We ran PET-OMAD-S (machine-learned potential) on AgIn5Y (P4/mmm, No. 123) and found that its shear modulus (Hill average) is 15.57 GPa, its Young's modulus (Hill average) is 42.85 GPa, its elastic constant C11 is 80.08 GPa, its elastic constant C12 is 36.50 GPa, its elastic constant C13 is 52.90 GPa and its elastic constant C33 is 78.53 GPa.

We ran DFT (PBEsol) on a carbon-on-silicon substitution (C_Si) in Sc4Si3 (I-43d, No. 220) (1 of 12 replaced) and found that its density of states within about 0.4 eV of the Fermi level is 0.504 states/eV per atom.

When the (001) surface of PbFCl-type FNdS (6.8 Å thick film) is calculated with HISS, the largest spin moment on one atom is 2.935 μB.

We ran vdW-DF-C09 on a neutral missing molybdenum atom (Va_Mo) in Al3Mo2V2 (R-3m, No. 166) (28-atom cell, μi = μi(pure element)) (remark: doubtful: it includes the strain energy of another functional's geometry) and found that its formation energy is 2.11 eV.